DFT results

DFT (PBEsol) predicts that BaCa2P2 [P-3m1] (-1.5% uniaxial strain along [11-20]) (remark: without LO-TO splitting) has a top zone-centre optical mode of 251 cm⁻¹.